DFT results

At the r2SCAN on HSE06 geometries level, Ga$_{\mathrm{Al}}$–Mg$_{\mathrm{Al}}$ in 2H-aluminum nitride (charge 0, spin 1/2, about Cs symmetry, nucleus: N with 4 Al at 1.89 to 1.90 Å, 2.9 Å from the atom with the most spin, mean of 2 alike) (remark: in a test radical the isotropic part was over 25% off the all-electron value) shows a ¹⁴N Fermi contact hyperfine constant of 3.69 MHz and a ¹⁴N anisotropic hyperfine constant b (A∥ = a + 2b) of 3.19 MHz.